SiHOC(CH₃)(CHC(CH₃)(O))/Mo(111)
functional: rev-vdW-DF2
shortest adsorbate-to-substrate C–Mo bond distance: 2.29 Å
shortest adsorbate-to-substrate O–Mo bond distance: 2.14 Å
shortest adsorbate-to-substrate Si–Mo bond distance: 2.54 Å
shortest adsorbate-to-substrate H–Mo bond distance: 1.90 Å
d_max(C-C) within the adsorbate: 1.51 Å
longest C-O bond length in the adsorbate: 1.41 Å

CH2C(CH)NH2 adsorbed on Mo/N-terminated β-Mo2N(001)
functional: rev-vdW-DF2
remark: the program warned about an electronic state
shortest adsorbate-to-substrate C–Mo bond distance: 2.14 Å
shortest adsorbate-to-substrate H–Mo bond distance: 2.15 Å
shortest adsorbate-to-substrate N–Mo bond distance: 2.21 Å
longest C-H bond length in the adsorbate: 1.15 Å
d_max(C-C) within the adsorbate: 1.44 Å
C–N bond distance in the adsorbate: 1.45 Å